At the LDA level, orthorhombic W2TeO9 [Cmmm, No. 65] shows a harmonic mean of the directional hole effective masses of 1.681 m_0.